Computed values

m-hafnium oxide, tellurium-on-oxygen substitution, 3-coordinate O site, mean O–Hf bond length 2.08 Å, spin-only moments 1 μB (charge +3) and 0 μB (charge +2), charge +3 in a higher-lying local minimum by HSE06 (remark: it has rearranged away from the named sites; one charge is never the lowest (negative U); such barriers missed their lab check, and real ones can be far lower) -> classical barrier to electron trapping by the defect in charge state +3, from configuration-coordinate curves 2.10 eV, Eb (Marcus), electron capture, q = +3 2.11 eV